Computed values

| crystal | space group | functional | result |
|---|---|---|---|
| TaNbO5 | Pm | r2SCAN | volume 13.8 Å³/atom |
| Rb3TaS4 | I-43m | optB86b-vdW | theoretical smallest direct gap 2.599 eV |